Task: estimate the rSCAN result for ordered ScTe0.5S0.5 (P4/mmm).
Answer: density of states within about 0.2 eV of the Fermi energy 0.664 states/eV per atom and avg. Fermi velocity vF 5.655 10⁵ m/s

Task: estimate the TM result for SnBiS (C2/m).
Answer: density of states within about 0.2 eV of the Fermi energy 0.233 states/eV per atom